compound, space group, system, theory, remark, result
ZrGa2, "Cmmm, #65", r2SCAN-optimized geometry with lattice parameters a < c < b, LAK, -, "ρλ along the a axis at constant λ 14.4 ×10⁻¹⁶ Ω m²; b-axis ρ₀λ figure of merit in the constant-mean-free-path approximation 17.9 ×10⁻¹⁶ Ω m²; (ρ₀λ)_c, constant mean free path 26.0 ×10⁻¹⁶ Ω m²; product of bulk resistivity and electron mean free path ρ0λ (constant λ, conductivity averaged over directions) 18.3 ×10⁻¹⁶ Ω m²"
Li2PdGa, "F-43m, #216", -, r²SCAN, not checked against measurements, "ρ₀ × λ, isotropic constant electron mean free path 8.27 ×10⁻¹⁶ Ω m²"